Computed values

Calculations on ZrV₃ in P4/nmm with SevenNet-l3i5 (machine-learned potential) yield a K0 of 143 GPa. Calculations on ZrAuSn in P-6m2 with PET-OMAD-S (machine-learned potential) yield a K0 of 118 GPa. Calculations on Sc₃Co₂Ag₃ in P-62m with SevenNet-l3i5 (machine-learned potential) yield a K0 of 95 GPa. With r2SCAN, we obtain for CoPdS₂ in P-6m2 a K0 of 121 GPa. With Stillinger-Weber (force field), we obtain for Cd2Zn2S3Se in R3m a K0 of 71 GPa. With PBEsol, we obtain for EuCu₄Sn₂ in I4/mcm a K0 of 95 GPa. With PET-OMat-S (machine-learned potential), we obtain for Ba2CaSb2 in P-3m1 a K0 of 26 GPa. Calculations on Cu₂HgSnSSe₃ in Amm2 with PET-OMat-S (machine-learned potential) yield a K0 of 53 GPa. With MACE-MPA-0 (machine-learned potential), we obtain for Mg₄IrNiIn₂ in P-6m2 (on the lattice of Mg4IrPtIn2) a K0 of 60 GPa. With PET-MAD-S 1.6 (machine-learned potential), we obtain for Ba₄Mg₃Zn in P4/mmm a K0 of 18 GPa. With PET-OMat-S (machine-learned potential), we obtain for La2V2Si3 in C2/m a K0 of 64 GPa. Calculations on BaAl4O7 in C2/c with rigid-ion Morse (force field) yield a K0 of 91 GPa. Calculations on half-Heusler HfPtPb in F-43m with LDA yield a K0 of 150 GPa. With r2SCAN, we obtain for Ca₂GaSe₄ in P2₁/c a K0 of 33 GPa. Calculations on YIn₂AlN₄ in C2/m with PET-OMat-S (machine-learned potential) yield a K0 of 160 GPa. Calculations on Mn2Co3Zn in P-3m1 with MACE-MPA-0 (machine-learned potential) yield a K0 of 163 GPa.